Simulation summary

| compound | space group | system | method | remark | result |
|---|---|---|---|---|---|
| Sr$_{4}$Zn$_{3}$Al | Pmm2, no. 25 | (001) surface, Sr-terminated, with Zn, Zn, Sr and Sr beneath | r2SCAN meta-GGA | - | work function φ 2.17 eV |
| Ta$_{3}$S$_{2}$ | Aem2, no. 39 | dilute Al impurity | r2SCAN meta-GGA | it replaces Ta; with a chemical potential of -0.21 eV for the replaced atom | E$_{sol}$ relative to the pure solute element -0.02 eV |
| Mg$_{3}$Se$_{2}$S | Cc, no. 9 | $\mathrm{S_{i}}$ defect | r2SCAN+rVV10 with HSE06 band edges | further charges may be stable | transition level (0/2-) above E$_{v}$ 3.00 eV; transition level (0/2-) below E$_{c}$ 0.85 eV |
| SnSbSe$_{3}$ | P2$_{1}$/m, no. 11 | (10-1) surface, Se-terminated, with Sn beneath | r2SCAN+rVV10 | - | work function φ 5.07 eV |